{"compound": "dehydrated amorphous SiO₂ with strained, exposed Si sites and 1.4 free OH/nm²", "system": "intact adsorbed iPrOH, adsorbed at an areal density of 0.69/nm²", "method": "r²SCAN on r²SCAN+rVV10 geometries", "remark": "one small patch, and a learned potential made the glass; the surface is metastable, as it has a lower form; at best metastable, as a reacted form is lower", "adsorbate-induced vacuum level shift relative to the adsorbate-free surface [eV]": -1.12}
{"compound": "amorphous InGaZnO4 with 6.9 OH per nm²", "system": "intact adsorbed MoO2Cl2, coverage 0.86 per nm²", "method": "r²SCAN on r²SCAN+rVV10 geometries", "remark": "one small patch, and a learned potential made the glass; the surface is metastable, as it has a lower form; partly dissociated, with a bond stretched by over 18%; at best metastable, as a reacted form is lower; a bond of the surface opens", "adsorbate-induced vacuum level shift relative to the adsorbate-free surface [eV]": 0.31}
{"compound": "β-Si₃N₄(0001) surface with 6.0 NH₂ and 6.0 NH groups per nm²", "system": "reacted atomic O (turned into H2NO (with NH2 from the slab, on Si)), adsorbed at an areal density of 0.67/nm²", "method": "r²SCAN on r²SCAN+rVV10 geometries", "remark": "other products may be lower", "adsorbate-induced vacuum level shift relative to the adsorbate-free surface [eV]": -0.05}
{"compound": "hydroxylated α-Al₂O₃(0001) termination with 15.3 μ-OH/nm²", "system": "adsorbed product of the step O-H* + HfI4 → O-HfI3* + HI, adsorbed at an areal density of 0.73/nm²", "method": "r²SCAN on r²SCAN+rVV10 geometries", "remark": "the product may have lower forms", "adsorbate-induced vacuum level shift relative to the adsorbate-free surface [eV]": 1.76}
{"compound": "(3NH₂ + NH₃)/AlN(0001) with one adsorbate on each top-layer Al", "system": "intact adsorbed GaMe3, adsorbed at an areal density of 1.00/nm²", "method": "r²SCAN on r²SCAN+rVV10 geometries", "remark": "the slab has an unscreened polarization field", "adsorbate-induced vacuum level shift relative to the adsorbate-free surface [eV]": 0.86}
{"compound": "bare monoclinic HfO2(001)", "system": "reacted HBr (split into Br (on Hf) and H (on O)), coverage 0.95 per nm²", "method": "r²SCAN on r²SCAN+rVV10 geometries", "remark": "the surface is metastable, as it has a lower form; other products may be lower", "adsorbate-induced vacuum level shift relative to the adsorbate-free surface [eV]": 0.30}
{"compound": "clean Si(100)-p(2×2) with buckled dimers", "system": "intact adsorbed SiH3(NEt2), adsorbed at an areal density of 0.85/nm²", "method": "r²SCAN on r²SCAN+rVV10 geometries", "remark": "at best metastable, as a reacted form is lower", "adsorbate-induced vacuum level shift relative to the adsorbate-free surface [eV]": -1.21}
{"compound": "clean (100) surface of MgO", "system": "intact adsorbed H2O, adsorbed at an areal density of 0.71/nm²", "method": "r²SCAN on r²SCAN+rVV10 geometries", "adsorbate-induced vacuum level shift relative to the adsorbate-free surface [eV]": 0.07}
{"compound": "clean anatase-TiO₂(101) slab", "system": "reacted SiMe3Cl (split into C3H9Si (on O) and Cl (on Ti)), adsorbed at an areal density of 0.86/nm²", "method": "r²SCAN on r²SCAN+rVV10 geometries", "remark": "other products may be lower", "adsorbate-induced vacuum level shift relative to the adsorbate-free surface [eV]": -0.27}
{"compound": "hydroxylated wurtzite ZnO(0001) surface with 5.6 OH per nm² in bridge sites", "system": "reacted GaMe3 (split into C2H6Ga (on O) and CH3 (on Zn)), adsorbed at an areal density of 0.92/nm²", "method": "r²SCAN on r²SCAN+rVV10 geometries", "remark": "the slab has an unscreened polarization field; other products may be lower", "adsorbate-induced vacuum level shift relative to the adsorbate-free surface [eV]": 1.06}
{"compound": "clean monoclinic ZrO₂(1̄11) surface", "system": "intact adsorbed Hf(NEtMe)4, adsorbed at an areal density of 0.75/nm²", "method": "r²SCAN on r²SCAN+rVV10 geometries", "adsorbate-induced vacuum level shift relative to the adsorbate-free surface [eV]": -0.51}
{"compound": "hydroxyl-terminated beta-Ga₂O₃ (010) surface carrying 5.8 OH/nm² at terminal sites and 5.8 OH/nm² at bridging sites", "system": "adsorbed product of the step O-H* + HfCl4 → O-HfCl3* + HCl, adsorbed at an areal density of 0.73/nm²", "method": "r²SCAN on r²SCAN+rVV10 geometries", "remark": "the product may have lower forms", "adsorbate-induced vacuum level shift relative to the adsorbate-free surface [eV]": 0.71}
{"compound": "Si₀.₅Ge₀.₅(100)(2×1) surface with one hydrogen atom bonded to each end of every dimer", "system": "reacted 1,3-dimethylimidazol-2-ylidene (turned into C5H9N2 (with H from the slab, with no bond to the surface)), adsorbed at an areal density of 0.82/nm²", "method": "r²SCAN on r²SCAN+rVV10 geometries", "remark": "one random arrangement of the alloy; other products may be lower", "adsorbate-induced vacuum level shift relative to the adsorbate-free surface [eV]": -1.06}